Calculated properties

According to PBEsol, a Ru monomer at a triangular-microfacet B step of Ru(0001) with every third edge atom replaced by Ge (remark: the adatom is metastable, as it's lower once it enters or rearranges the surface; functionals disagree on its spin; the added element's arrangement is assumed) has a nearest-neighbour distance to Ru at the foot of the step of 2.46 Å, a Bader charge at the foot of the step of -0.06 e and a Hirshfeld local magnetic moment magnitude at the bottom of the step of 0.00 Bohr magnetons.